First-principles data

| crystal | symmetry | theory | AuGaGeSe4–AuGaGeTe4 mixing energy (I-4 endmembers as reference) [meV atom⁻¹] |
|---|---|---|---|
| AuGaGeTe2Se2 | C2 | PBE | 7.802 |